Computed values

o-HfO<sub>2</sub> (Pca2₁, polar), (001)-oriented film under -1% epitaxial (biaxial) strain, coherent switching in which polar and spacer layers interchange / DFT (PBEsol) (remark: not checked against measurements) / energy barrier for polarization reversal 82.8 meV per formula unit / P<sub>s</sub> along c (ΔP/2) 57.5 μC/cm²
wurtzite GaN with Sc on 16.7% of the cation sites, with the dopants filling adjacent basal planes in turn, stress-free, Ga40Sc8N48 cell, uniform polarization reversal through the layered hexagonal structure / r2SCAN+rVV10 (remark: not checked against measurements) / energy barrier for polarization reversal 360.2 meV per formula unit / energy of the switched state relative to the initial state, with the dopant sites unchanged 0.1 meV per formula unit
vacancy-compensated Ni-doped Pca2₁ HfO<sub>2</sub>, Ni on 9.38% of cation sites and vacancies on 4.69% of O sites, zero stress, one Hf<sub>29</sub>Ni<sub>3</sub>O<sub>61</sub> SQS supercell, best unconstrained minimum-energy path found for switching 32 f.u. / r2SCAN+rVV10 (remark: not checked against measurements; its saddle is one of uniform reversal) / energy barrier for polarization reversal 32.7 meV per formula unit
polar orthorhombic (space group No. 29, Pca2_1) HfO<sub>2</sub> containing W on 6.25% of cation sites and compensating cation-site vacancies on 3.12% of cation sites, no applied stress, one quasirandom Hf<sub>29</sub>W<sub>2</sub>O<sub>64</sub> supercell, single-domain homogeneous reversal, Pbcm-mediated, O crossing from one side of the cation planes to the other / DFT-LDA (remark: not checked against measurements) / energy barrier for polarization reversal 151.9 meV per formula unit / energy of the switched state relative to the initial state, with the dopant sites unchanged 2.9 meV per formula unit / P<sub>s</sub> along c (ΔP/2) 67.3 μC/cm²
Pca2_1 Hf<sub>0.5</sub>Zr<sub>0.5</sub>O<sub>2</sub>:Si with 6.25% Si on the cation sublattice and 3.12% uncompensated O vacancies on the O sublattice, stress-free, single Hf<sub>15</sub>Zr<sub>15</sub>Si<sub>2</sub>O<sub>62</sub> special quasirandom structure, collective polarization reversal through the nonpolar tetragonal intermediate / r2SCAN+rVV10 (remark: not checked against measurements; the polar phase is strongly distorted) / energy barrier for polarization reversal 55.7 meV per formula unit / energy of the switched state relative to the initial state, with the dopant sites unchanged 54.3 meV per formula unit / P<sub>s</sub> along c (ΔP/2) 39.5 μC/cm²
wurtzite Al0.75Sc0.25N with La on 4.17% of the cation sites, stress-free, one quasi-random Al34Sc12La2N48 cell, uniform polarization reversal through the layered hexagonal structure / DFT-LDA (remark: not checked against measurements) / energy barrier for polarization reversal 128.5 meV per formula unit / energy of the switched state relative to the initial state, with the dopant sites unchanged 11.7 meV per formula unit / P<sub>s</sub> along c (ΔP/2) 114.8 μC/cm²
vacancy-compensated Ca-doped Pca2₁ HfO<sub>2</sub>, Ca on 3.12% of cation sites and vacancies on 1.56% of O sites, (111) film, +1% biaxial strain, one Hf<sub>31</sub>CaO<sub>63</sub> SQS, lowest-barrier unconstrained switching path found, 32 f.u. / r2SCAN meta-GGA (remark: not checked against measurements) / energy barrier for polarization reversal 54.4 meV per formula unit
ZnO in the wurtzite structure, (0001) film with ε<sub>xx</sub> = ε<sub>yy</sub> = +2% in the film plane, all dipoles reversed together via the layered hexagonal structure / HSE06 on r2SCAN+rVV10 geometries (remark: not checked against measurements) / energy barrier for polarization reversal 190.6 meV per formula unit
polar HfO<sub>2</sub> (Pca2_1, No. 29) with 12.5% overall cation-site Y occupancy built up by successively filling adjacent cation layers parallel to the bc plane and 3.12% of the O positions left empty to compensate, Hf<sub>28</sub>Y<sub>4</sub>O<sub>62</sub> cell at zero stress, coherent polarization reversal along the Pbcm pathway, O ions moving across the cation planes / r2SCAN+rVV10 (remark: not checked against measurements) / energy barrier for polarization reversal 172.4 meV per formula unit / energy of the switched state relative to the initial state, with the dopant sites unchanged 38.8 meV per formula unit / P<sub>s</sub> along c (ΔP/2) 68.1 μC/cm²
orthorhombic Pca2_1 ZrO<sub>2</sub> with Gd and Si on 12.5% and 6.25% of the cation sites and compensating V_O on 3.12% of the O sites, no applied stress, one quasirandom Zr<sub>26</sub>Gd<sub>4</sub>Si<sub>2</sub>O<sub>62</sub> supercell, single-domain homogeneous reversal, Pbcm-mediated, O crossing from one side of the cation planes to the other / HSE06 on r2SCAN+rVV10 geometries (remark: not checked against measurements; the polar phase is strongly distorted) / energy barrier for polarization reversal 195.1 meV per formula unit
wurtzite AlN containing 50 at.% lutetium relative to total cations, zero stress, single Al<sub>24</sub>Lu<sub>24</sub>N<sub>48</sub> SQS, homogeneous polarization switching via the nonpolar h-BN-like phase / r2SCAN+rVV10 (remark: not checked against measurements) / energy barrier for polarization reversal 109.7 meV per formula unit / energy of the switched state relative to the initial state, with the dopant sites unchanged 5.4 meV per formula unit / P<sub>s</sub> along c (ΔP/2) 90.1 μC/cm²
HfO<sub>2</sub> (polar orthorhombic, No. 29) doped with Al and Ta on 3.12% and 3.12% of the cation sites respectively, no applied stress, one quasirandom Hf<sub>30</sub>AlTaO<sub>64</sub> supercell, single-domain homogeneous reversal, Pbcm-mediated, O crossing from one side of the cation planes to the other / r2SCAN meta-GGA (remark: not checked against measurements) / energy barrier for polarization reversal 176.7 meV per formula unit / energy of the switched state relative to the initial state, with the dopant sites unchanged -1.9 meV per formula unit / P<sub>s</sub> along c (ΔP/2) 72.4 μC/cm²
polar orthorhombic (Pca21) ZrO<sub>2</sub> with Ce on 6.25% of the cation sites, ε = -1% (biaxial), (111) film, Zr<sub>30</sub>Ce<sub>2</sub>O<sub>64</sub> SQS supercell, uniform P reversal, oxygen moving across the cation planes via a Pbcm structure / DFT-LDA (remark: not checked against measurements) / energy barrier for polarization reversal 128.0 meV per formula unit / energy of the switched state relative to the initial state, with the dopant sites unchanged 2.7 meV per formula unit / P<sub>s</sub> along c (ΔP/2) 67.3 μC/cm²
polar orthorhombic (Pca21) ZrO2 with Gd on 3.12% of the cation sites, Ga on 3.12% of the cation sites and compensating vacancies on 1.56% of the O sites, stress-free, one quasi-random Zr30GdGaO63 cell, uniform polarization reversal with oxygen crossing the cation planes, through Pbcm / HSE06 on r2SCAN+rVV10 geometries (remark: not checked against measurements) / energy barrier for polarization reversal 149.5 meV per formula unit
wurtzite AlN containing 25 at.% scandium relative to total cations, (0001) thin film, in-plane biaxial strain -2%, one Al<sub>36</sub>Sc<sub>12</sub>N<sub>48</sub> quasirandom supercell, homogeneous ferroelectric switching along the path through the planar h-BN-like configuration / r2SCAN meta-GGA (remark: not checked against measurements) / energy barrier for polarization reversal 445.5 meV per formula unit / energy of the switched state relative to the initial state, with the dopant sites unchanged 4.1 meV per formula unit
polar orthorhombic (Pca21) HfO2 with Ce on 6.25% of the cation sites, (001) film at -2% biaxial strain, one quasi-random Hf30Ce2O64 cell, uniform polarization reversal with oxygen crossing the cation planes, through Pbcm / DFT-LDA (remark: not checked against measurements) / energy barrier for polarization reversal 138.7 meV per formula unit / energy of the switched state relative to the initial state, with the dopant sites unchanged -0.2 meV per formula unit / P<sub>s</sub> along c (ΔP/2) 69.4 μC/cm²